Computed values

We ran HSE12 on a Te-for-P substitution (4-fold site) in Pd<sub>4</sub>Sr<sub>2</sub>P<sub>3</sub> (I-4m2) (on 1 of 15 sublattice sites) and found that its mean density of states in a window of roughly ±0.4 eV centred on E<sub>F</sub> is 0.245 states/eV per atom.
We ran PBEsol+DMFT on the (010) face of MoW<sub>2</sub>Ta<sub>3</sub> (Cmmm) (slab thickness = 6.8 Å) and found that its long-time d-shell moment in the paramagnet (maximum over sites) is 0.156 μB, its maximum instantaneous local moment of a d shell is 1.797 μB and its quasi-particle mass in units of the bare band mass is 1.033.
We ran r2SCAN+SOC on CaPd4Au8 (C2/m) and found that its mean density of states in a window of roughly ±0.4 eV centred on E<sub>F</sub> is 0.381 states/eV per atom.
When a neutral Ga interstitial in Sr2Au4Ga3Al (P-4m2) (30-atom cell, from the pure elements) is calculated with rev-vdW-DF2 (remark: doubtful: it includes the strain energy of another functional's geometry), the formation energy is 1.50 eV.